Simulation summary

a (110)-oriented ScTaRu₂ surface (space group No. 225) (8.9 Å thin film) was studied in DFT (LDA), where its work function equals 4.12 eV. Within DFT-PBE, Te-site Br (Br_Te) (next to 2 Bi and 1 Sb) in a sheet of BiSbSeTe₂ (1/8 substitution) (remark: doubtful) is found to have a work function of 4.25 eV. a (100)-oriented Ru₂PAs surface (space group No. 31) (4.8 Å thin film) was studied in DFT-PBEsol, where its work function equals 4.72 eV. Within rVV10, a freestanding sheet of PbSnSe₂Te (space group No. 160) (layer count 2) (remark: doubtful) is found to have a work function of 5.07 eV.